At the DD-RSH-CAM level, Sr on Si's site in ZrSiO4 (I41/amd) (remark: this charge state isn't settled) shows a shortest Sr–O bond length, q = +4 of 2.38 Å, a displacement of Sr from the lattice site in charge state +4 of 1.08 Å, a shortest Sr–O bond length, q = +3 of 2.30 Å, a displacement of Sr from the lattice site in charge state +3 of 0.95 Å, a shortest Sr–O bond length, q = +1 of 2.25 Å and a displacement of Sr from the lattice site in charge state +1 of 0.80 Å.

At the DD-RSH-CAM level, substitutional iridium on the germanium site in ordered GeSe0.75S0.25 (P-1, triclinic) (chemically ordered alloy, 2i lattice site, coordination shell of 1 S and 2 Se with mean radius 2.53 Å) shows a highest stable defect charge state of 1 e.

According to r2SCAN+rVV10, a gain peak (mostly the O-H stretch of hydrogen-bonded OH bonded to Si; the lower in wavenumber of 2 such) in the infrared difference spectrum (after less before, reacting groups only, field normal to the surface, 20 cm-1 line width) of the step O-H* + Si(nPr)(OMe)3 → O-Si(OMe)3* + C3H8 on a-SiO2 surface at a coverage of 4.1 OH/nm² (cell area 1.5 nm²) (remark: not checked against measurements; one small patch, and a learned potential made the glass; the product may have lower forms) has an infrared intensity per cell of a single line as high as the gain peak of 39 km/mol.

At the HSE06 at r2SCAN's lattice level, a complex of hydrogen at an interstitial site and substitutional strontium on the lanthanum site in hexagonal lanthana (charge 0, C1 symmetry, local vibrational mode: the highest of 3, mainly a stretch of O-H) (remark: rough, as the stretch pulls hard on its neighbours) shows a harmonic frequency ω of 3603 cm^-1.

According to all-electron r2SCAN ΔSCF on r2SCAN+rVV10 geometries, a C atom (bonded to 2 H and 2 C; one of 2 alike) of gaseous 3-hexyne (free molecule) has a ΔBE(C 1s) vs. gas-phase CH4 (reference C bonded to 4 H) of 0.43 eV.

At the r2SCAN+rVV10 level, one adsorbed W atom on a (111)-oriented Pt substrate compressed by 1.5% along both in-plane directions (remark: the program warned about an electronic state) shows a nearest-neighbor Pt distance at the lowest-energy site of 2.32 Å, an adsorption height at the most stable site, measured from the clean surface's topmost atom of 1.65 Å, a Bader charge at the most stable site of 1.09 e and an absolute Hirshfeld spin moment of the adatom at its most stable site of 0.00 Bohr magnetons.

According to LAK on r2SCAN geometries, Br-doped ZnTe (F-43m, 2.8×10²⁰ cm⁻³, 1.56% of Te sites substituted) (non-SOC calculation, ordered array of charge-neutral dopants, undoped r2SCAN+rVV10 cell parameters) (remark: not checked against measurements; the Fermi level is uncertain; the sampled k-points may miss some valleys) has a Fermi level position with respect to the conduction band edge (EF − Ec) of 0.530 eV.

According to r2SCAN ΔSCF on r2SCAN+rVV10 geometries, an N atom (in C6H17N2Si; bonded to 2 C and Si, and to Si of the surface; N-C 1.50 Å, N-Si 2.06 Å, N-surface Si 1.81 Å) of reacted SiMe2(NMe2)2 (split into C6H17N2Si (on N and Si) and H (on N)) on adsorbate-free β-Si3N4(0001) (adsorbed at a surface density of 0.67 × 10¹⁴ per cm²) (remark: its lab check passed, but had no case like this; the surface is metastable, as it has a lower form; other products may be lower) has a BE(N 1s) relative to E_vac of the surface prior to adsorption (single-line experimental calibration) of 405.78 eV, a N 1s binding energy shift relative to the substrate peak of 3.14 eV, a N 1s XPS shift due to initial-state effects, measured from the substrate's own peak of 2.88 eV and a final-state contribution to the N 1s core-level shift relative to the substrate peak of 0.26 eV.

At the HSE06//r2SCAN+rVV10 level, O/InP(110) with 8.2 O atoms nm⁻² adsorbed on the originally clean surface (1.47 nm² surface cell) (remark: a rebuilt layer, which a real surface needn't reach; r2SCAN+rVV10 missed its lab check on level shifts) shows a ΔE_vac vs. the unmodified surface (referenced to the potential deep in the slab) of 0.19 eV.

At the r2SCAN ΔSCF on HSE06 geometries level, a Zr atom (bonded to 6 O at 2.02 to 2.24 Å; 2.1 Å from the defect's centre; 0.8 Å into the amorphous ZrO2 from the interface) at an O vacancy (charge +2; 1.9 Å into the amorphous ZrO2 from the interface) in a stack of bilayer of a-ZrO2 on top of a-Al2O3 (remark: atoms' shifts narrowly missed their lab check; one small model of the interface; includes a wider rearrangement of the stack; atoms move off their sites; the defect has rebonded away from its first site) shows a Zr 3d core-level shift relative to the same atom in the defect-free structure of 0.61 eV.

At the PBEsol on rescaled r2SCAN geometries level, the interstitial-interstitial B–H complex in molybdenum (Im-3m, cubic) (3.10 Å pair in a 108-site cell, first shells of 6 Mo for B and 4 Mo for H, 1 host atom common to both) (remark: not checked against measurements) shows a pair binding energy (positive when binding is favorable) of -0.020 eV.

At the rev-vdW-DF2 level, the band of the antisymmetric C-H stretch of CH3 bonded to C (2 modes per cell) at the reacting site after the step O-H* + Ru(EtCp)(dmpd) → O-Ru(EtCp)* + Hdmpd (dmpd = 2,4-dimethylpentadienyl) on hydroxylated monoclinic HfO2(-111) with terminal and bridging OH densities of 2.3 and 2.3 nm⁻² respectively (cell area 1.3 nm²) (remark: the product may have lower forms) shows an avg. bond length (stretching bonds) of 1.101 Å.

According to DFT-r2SCAN, an O atom (bonded to 4 Zn at 1.94 to 2.04 Å) in amorphous gallium-zinc oxide (1:2 Ga:Zn) (melt-quench model no. 4, without defects) (remark: such values missed their lab check; a learned potential made the glass) has a ¹⁷O quadrupole coupling constant (C_Q) of -1.51 MHz and an electric-field-gradient (EFG) asymmetry η of 0.21.

According to HSE06-D3(BJ)//r2SCAN+rVV10, the etch step (*Ge)GeCl3 + HF(g) + H2O(g) → *GeH + GeCl3F(g) + H2O(g) (HF breaking the last Ge-Ge back bond, with H2O as the proton's relay) on Ge(111) surface with each topmost Ge atom bonded to one H atom (1.25 nm² surface cell) (remark: its k-points omit Γ, so the gap may be too wide) has a computed pre-reaction bandgap of the thin slab with surface states of 1.82 eV, a highest occupied orbital energy of the initial slab on the absolute vacuum scale of -5.52 eV, a vacuum-referenced lowest unoccupied eigenvalue of the slab prior to the step of -3.70 eV, a computed electronic gap of the thin slab model at the TS geometry, counting surface states of 1.18 eV, a computed band gap Eg of the thin slab after reaction (surface states included, any gas-phase product removed) of 1.82 eV and a top of the slab's occupied states relative to vacuum at the end of the step, with any evolved gas removed of -4.86 eV.

According to binary-encounter-Bethe (BEB) theory on G0W0 levels//ωB97X-D3(BJ), gaseous GeH3(tBu) (name: (tert-butyl)germane) (remark: this method missed its lab check) has a maximum total ionisation cross section by electron impact of 16.6 Å².

At the DFT-r2SCAN level, an O atom (neighbours Zn at 1.96 Å (which has 4 O), Zn at 1.97 Å (4 O), Zn at 2.02 Å (4 O), Zn at 2.07 Å (4 O)) in amorphous Ga-Zn oxide (Ga:Zn = 1:5) (defect-free, quenched sample 4) (remark: not checked against measurements; a learned potential made the glass) shows an initial-state oxygen 1s core-electron binding energy minus its mean value in the film without defects of 0.01 eV.

At the HSE06 ΔSCF level, an O atom (bonded to 4 Al at 1.85 to 2.27 Å; 2.4 Å from the defect's centre; 2.2 Å into the amorphous Al2O3 from the interface at the C face (000-1) of 4H-SiC) at an O vacancy (charge +2; 2.1 Å into the amorphous Al2O3 from the interface at the C face (000-1) of 4H-SiC) in a stack of 4H-SiC(0001) with an overlayer of Al2O3 (remark: atoms' shifts narrowly missed their lab check; one small model of the interface; includes a wider rearrangement of the stack) shows an O 1s core-level shift relative to the same atom in the defect-free structure of 1.64 eV.

According to DFT-r2SCAN, interstitial Ti in Ni3Si (Pm-3m) (remark: not checked against measurements; it pushes an atom of Ni off its site) has a solution energy of Ti relative to bulk Ti of 3.19 eV.

At the r2SCAN with HSE06 band edges level, boron at an interstitial site in gallium phosphide (remark: a charge may not be stable; a lower state may be missing) shows a charge-state transition level (+3/+1) referenced to the VBM of 0.01 eV and a charge-state transition level (+3/+1) under the CBM of 2.25 eV.

According to HSE06 on r2SCAN geometries, an O atom (bonded to 2 In, 1 Ga and 1 Zn; 3.83 Å from the defect) at interstitial H (charge -1; as H on metal; nearest metals Zn at 1.6 Å, In at 1.9 Å, Zn at 2.4 Å, Zn at 2.5 Å and Ga at 2.9 Å) in non-crystalline In–Ga–Zn oxide with [In]:[Ga]:[Zn] = 2:1:3 (remark: such values missed their lab check; a learned potential made the glass; usually not the lowest form at this charge) has a ¹⁷O quadrupole coupling constant (C_Q) of 3.53 MHz.

At the r2SCAN+rVV10 level, layered hexagonal (held flat) AlN with Zn on 12.5% of the cation sites and W on 4.17% of the cation sites (stress-free, one quasi-random Al40Zn6W2N48 cell) (remark: not checked against measurements) shows a relative energy with respect to the wurtzite phase of 189.4 meV per formula unit.

At the DFT-r2SCAN level, Be-substituted AlP (F-43m, Al-site dopant fraction 6.25%, dopant concentration 1.5×10²¹ cm⁻³) (non-SOC calculation, ordered array of neutral impurities, host at its undoped r2SCAN lattice constants) (remark: not checked against measurements) shows a dopant scattering strength for holes 0.16 eV from the band edge at scattering vector 0.81 Å⁻¹, as rms matrix element times cell volume of 37 eV Å³.

According to DFT-r2SCAN, a free-standing 0.49 nm diameter [2-1-10] nanowire of Pd2Al3 (P-3m1) (5 atoms per repeat, as Al3Pd2) (remark: not checked against measurements; partly reconstructed from the ideal cut) has an excess energy with respect to bulk at 0 K of 1.413 eV/atom and an effective surface energy γ_eff at 0 K (excess energy per nominal area) of 1.74 J/m^2.

At the PBEsol (partly with r2SCAN force constants) + T-matrix and Boltzmann transport level, Si on N's site in wurtzite GaN (P63mc) (neutral, 1 unpaired electron, 1e20 defects/cm³, 300 K, relaxation-time approximation) (remark: the same calculation in r2SCAN missed its lab check; leaves out scattering by the defect's spin or reorientation; the change in the bonds probably reaches beyond the atoms calculated; from a small supercell, whose images affect the defect strongly) shows a ν at 50% cumulative κL of 2.2 THz and a MFP below which phonons contribute 50% of the lattice thermal conductivity of 180 nm.

At the DFT-PBEsol level, a substitutional sulfur dopant in nickel shows a m_loc (solute) of 0.0 Bohr magnetons and a change in total magnetic moment due to the defect of -1.9 Bohr magnetons.

According to B2GP-PLYP-D3(BJ)//ωB97X-D3(BJ), the gas-phase dissociative ionization e⁻ + ScCl2(NEt2) → ScCl(NEt2) + Cl⁺ + 2 e⁻ (remark: not checked against measurements) has a 0 K thermochemical limit for the reaction of 18.30 eV.

At the HSE06 on r2SCAN geometries level, AlN (P63mc) with In on 2.78% of the Al sites (1.3×10²¹ cm⁻³) (periodic array of neutral dopants, at the undoped r2SCAN lattice, no spin-orbit coupling) (remark: not checked against measurements) shows a number of itinerant carriers in the host bands per dopant of 0.00, a computed host bandgap before doping of 5.582 eV and a computed occupied–unoccupied gap of the doped cell on the sampled k-grid of 5.380 eV.

At the RPBE level, Pd_5 cluster adsorbed on Al(111) (most favorable adsorption geometry found, cluster unreacted with the surface) (remark: the same calculation in r2SCAN+rVV10 missed its lab check; a larger cell may hold a lower, longer shape; rests on an intact structure that is metastable against reacting with the surface) shows an island binding energy per atom with respect to well-separated adatoms (> 0 if bound) of 0.08 eV, a ΔE for detaching one adatom to infinite separation on the surface of 0.11 eV, an Eb = (E_slab + n E_atom − E_cluster/slab)/n of 3.79 eV and an energy to split into supported clusters of 3 and 2 atoms of 0.14 eV.

At the r2SCAN+rVV10 level, a near-interface oxygen vacancy in the Al2O3/In-terminated InP(001) stack (0.1 Å into the amorphous Al2O3 from interface 1, the upper cation-terminated (001) face of InP against Al2O3, total charge 0, reaction: the O vacancy + H2 → 2 H on its cations) (remark: one path at one site in one model; the products have a lower arrangement; not checked against measurements) shows an EFS relative to neutral site + H2(g) of 0.53 eV.

According to ωB97M-V/C-PCM//B3LYP-D4, OH⁻ attack on the Si-Si bond of SiF3-SiH2BH3⁻ in water (cluster model of B-doped silicon) (associative pathway, 3 additional explicit waters, etchant concentration 1 mol/L) (remark: this method missed its lab check; no saddle was found, so a constrained structure stands in for it; continuum solvation is poor at so high a charge) has a free energy of TS1 (Si–O formation with H transfer) relative to the isolated reactants at 25 °C of 45.6 kJ/mol.

According to ωB97X-D3(BJ), the Nb(CH3)3Cl2 + CH3OH → Nb(CH3O)(CH3)3Cl + HCl TS (protolysis, gas phase) (on the S = 0 spin surface) has an imaginary frequency magnitude of 705 cm^-1 and an overall charge on the first reactant's atoms by Hirshfeld (stockholder) partitioning of -0.06 e.

According to HSE06-D3(BJ)//r2SCAN+rVV10, the etch step (*Si)2(*SiBr)SiBr + MeOH(g) → (*Si)2(*SiBr)Si(OCH3) + HBr(g) (MeOH replacing Br) on Si(100)-2×1 with the dangling bond of every dimer atom saturated by one Br (1.18 nm² surface cell) (remark: r2SCAN+rVV10 missed its lab check on barriers) has a ΔE‡ relative to the adsorbed reactants of 0.94 eV, a transition state energy ETS referenced to the free reactants of 0.72 eV, a reverse barrier height measured from the adsorbed product state of 0.71 eV and an overall Ea (max. rise from any state to a later one, incl. desorption) of 0.94 eV.